amorphous oxide with a metal composition of In:Ga:Zn = 10:1:1, nearest metal to an H on metal at an O vacancy holding one H (charge +1); r2SCAN ΔSCF (remark: not checked against measurements; a learned potential made the glass; without the cell's charged background, about 0.2 eV higher per unit of positive charge); average In 3d binding energy shift for 11 sites occupied by In, with respect to the In average in the defect-free film 0.32 eV; In 3d XPS binding-energy shift from the element's average in the defect-free film (lowest of 11 sites occupied by In) 0.13 eV; maximum ΔEB(In 3d) over 11 In-occupied sites, referenced to the mean for In in the defect-free film 0.64 eV; mean In 3d binding-energy shift of the 7 sites coordinated by 4 O and 1 H, referenced to the mean for In in the defect-free film 0.24 eV; mean In 3d binding-energy shift of the 3 sites coordinated by 5 O and 1 H, referenced to the mean for In in the defect-free film 0.39 eV